Calculated properties

CdTiBr5Cl, sheet by DFT (PBEsol) (remark: doubtful: the cell and its end members may not have kept one structure) → mixing enthalpy ΔH_mix with respect to CdTiCl6 and CdTiBr6 in the same 2D structure -0.960 meV atom⁻¹
ordered W0.5Mo0.5S0.5Se1.5 (P3m1), Sb(Mo) center, 1 in 4 by PBE+D3(BJ) (remark: doubtful) → total spin magnetic moment of the cell 0.183 μ_B, largest atomic spin magnetic moment 0.042 μ_B
Cd2HgSeTe2 (P3m1), (11-20) surface, 9.0 Å film by Stillinger-Weber (force field) → E_surf 0.6 J/m2
ordered Mg0.2Zn0.8O (Cm), Al(Zn) center (site 3 of 4), 1 in 12 by DFT (PBE) → unit cell dimension a 10.83 Å, lattice parameter b 3.273 Å, c lattice constant 7.988 Å, average distance from the impurity site to the 4 nearest atoms 1.811 Å, ΔV_atom/V_atom -0.191 %
ordered Si0.5Sn0.25Ge0.25O2 (Cmm2), neutral V(O) center (next to 1 Ge, 1 Si and 1 Sn), 24-atom cell, from the pure elements by DFT (PBEsol) → defect formation enthalpy ΔHf 4.5 eV
In2GaSb2Bi (Imm2) by DFT (PBEsol) → bulk modulus B0 44 GPa
Zr3Co2Ni2Si5 (Pmm2), Ru(Co) center (next to 6 Si and 2 Zr), 1 in 4 by DFT (r2SCAN) → ΔE_sub -0.4 eV
V2NbTa2C5(010) slab (Immm), 4.4 Å film by DFT (PBE) → E_surf 1.5 J/m2
ordered Sc0.5Al0.5N(11-20) slab (P3m1), 8.3 Å film by revPBE → electron affinity 2.0 eV
rock-salt MgSe(001) slab, 8.2 Å film by HSE06@PBE → ionization energy 5.9 eV
Ta2AsPO10 (C2) by DFT (PBE) (remark: doubtful) → electron band mass 1.09 m_e
NbWSe4 (P-6m2), Mo(W) center, 1 in 4 by PBE+D3(BJ) → unit cell dimension a 3.349 Å, c lattice constant 12.64 Å, average distance from the impurity site to the 6 nearest atoms 2.546 Å, ΔV_atom/V_atom -0.050 %